Computed values

[DFT (r2SCAN)] Ba₂Ca₂Mg₁₅ [R-3m]: Mg–Mg nearest-neighbor distance = 3.09 Å, Ca–Ca nearest-neighbor distance = 3.25 Å, closest Ba–Ca contact distance = 3.75 Å